Computed values

Q: What does r²SCAN give for BaHgAsF (P4/nmm)?
A: The formation energy is -1.92 eV/atom.

Task: estimate the r²SCAN result for NbMo₂C₃ (P-62c).
Answer: formation energy -0.22 eV/atom